1. ScInAl2N4 (C2/m, No. 12): vdW-DF-cx (remark: doubtful: it includes the strain energy of another functional's geometry) formation energy per atom -1.28 eV atom⁻¹
2. LaTiPt2Ga (I-4m2, No. 119): r2SCAN+SOC formation energy per atom -1.04 eV atom⁻¹
3. In2SSe2 (Imm2, No. 44): PBEsol formation energy per atom -0.50 eV atom⁻¹
4. TaRh (P4/mmm, No. 123): RPA@r2SCAN (remark: doubtful: it includes the strain energy of another functional's geometry) formation energy per atom -0.47 eV atom⁻¹
5. NbPt2 (Immm): TM formation energy per atom -0.71 eV atom⁻¹
6. PbGe2Si3N8 (R-3m, No. 166): vdW-DF3-opt1 formation energy per atom -0.38 eV atom⁻¹
7. Zr2AuCu (Cmmm, No. 65): PET-OMat-S (machine-learned potential) formation energy per atom -0.29 eV atom⁻¹
8. Hf2V4CN5 (P3m1, No. 156): MS1 (remark: doubtful: it includes the strain energy of another functional's geometry) formation energy per atom -1.07 eV atom⁻¹